{"compound": "AlHf4N3", "space_group": "P63/mmc", "system": "(0001)-plane biaxial strain: -0.5%", "method": "PET-OMAD-S (machine-learned potential)", "cell volume per atom [Å³ per atom]": 13}